Relaxed structures from a DFT study of the gas-phase abstraction Sc(N(CH3)2)3 + O → Sc(CH3NCH2)(N(CH3)2)2 + OH

They can include metastable forms and fragments. Learned potentials proposed many of the starting structures.

The products' complex (6 C, 18 H, 3 N, 1 O and 1 Sc atoms, triplet), relaxed in ωB97X-D3(BJ):
29
pbc="F F F"
Sc -0.834 0.659 0.175
C 2.134 1.409 -0.53
H 2.981 1.769 0.087
H 2.569 0.916 -1.422
H 1.543 2.277 -0.854
N 1.312 0.498 0.225
C 2.01 -0.682 0.662
H 2.44 -1.237 -0.195
H 2.853 -0.41 1.326
H 1.326 -1.344 1.213
C -0.067 0.294 -2.823
H 1 0.133 -3.09
H -0.244 1.379 -2.759
H -0.669 -0.1 -3.666
N -0.415 -0.347 -1.58
C -0.196 -1.772 -1.6
H 0.86 -2.029 -1.828
H -0.444 -2.218 -0.623
H -0.82 -2.27 -2.368
C -1.236 -0.035 3.239
H -1.554 -0.813 3.957
H -1.911 0.834 3.376
H -0.216 0.279 3.513
N -1.25 -0.543 1.879
C -2.477 -0.689 1.297
H -1.541 3.392 0.11
H -2.564 -1.403 0.464
H -3.402 -0.466 1.846
O -1.187 2.516 -0.032

The reactants' complex (6 C, 18 H, 3 N, 1 O and 1 Sc atoms, triplet), relaxed in ωB97X-D3(BJ):
29
pbc="F F F"
Sc -0.669 -0.879 -0.111
C 2.318 0.078 0.3
H 2.502 0.904 1.018
H 3.265 -0.488 0.21
H 2.096 0.519 -0.684
N 1.241 -0.775 0.73
C 1.469 -1.371 2.024
H 2.363 -2.025 2.01
H 1.638 -0.606 2.809
H 0.609 -1.992 2.323
C -1.814 -1.363 -2.7
H -2.638 -0.78 -3.161
H -2.279 -2.043 -1.958
H -1.381 -2.007 -3.493
N -0.822 -0.517 -2.066
C -0.188 0.388 -2.991
H -0.912 1.079 -3.471
H 0.563 1.011 -2.474
H 0.34 -0.144 -3.809
C -0.29 2.135 0.704
H 0.643 2.406 1.239
H -1.033 2.925 0.927
H -0.091 2.154 -0.378
N -0.78 0.842 1.107
C -1.046 0.746 2.52
H -0.144 0.971 3.124
H -1.829 1.469 2.823
H -1.401 -0.263 2.78
O -1.732 -2.374 0.651
